aqueous conversion of [Zr(H3SiO4)2(OH)3(H2O)]⁻ (distorted octahedral, singlet, ligand bound by 2 O, protonated at O ×6) to [Zr(H2SiO4)(H3SiO4)(OH)2(H2O)2]⁻ (octahedral, singlet, ligand bound by 2 O, protonated at O ×5), balanced by liquid water; ligand, in any protonation state: silicate
functional: LC-ωPBE-D3(BJ)/SMD//B3LYP-D4 with no outer waters
remark: not checked against measurements
ΔG°(25 °C): 19.1 kJ/mol